We ran RPBE at r2SCAN's lattice on Ga on Zn's site next to interstitial O in InGaZnO4 in P2/m (Ga and Zn ordered in rows, charge -1, C1 symmetry) (remark: further local modes may be missing) and found that its ⟨d(O–Ga)⟩ over 2 Ga neighbors of the defect O is 1.820 Å.
When the etch step *RhCl + *Cl → RhCl2(g) (the Rh is an adatom, and takes Cl from the terrace) on Rh(111) with 6.0 Cl per nm² on its terrace (0.99 nm² cell) is calculated with r2SCAN+rVV10 (remark: other bonds change too; r2SCAN+rVV10's magnetism here may be an artefact), the zero-point energy (ZPE) contribution to the barrier height, relative to the path's starting point is -0.02 eV.